Q: What does rev-vdW-DF2 give for atomic I adsorbed on Rh(111) precovered with 3.0 CH2CHCH2 per nm² (1.01 nm² cell)?
A: The d_min(I–Rh), adsorbate I to surface Rh is 2.67 angstrom.